Crystal & Functional & Remark & Longest Nb–H bond in the adsorbed species [Å] \\
\hline
NbH3Cp adsorbed on Si-terminated NbSi2(10-12) & rev-vdW-DF2 & the surface itself rearranges & 2.02 \\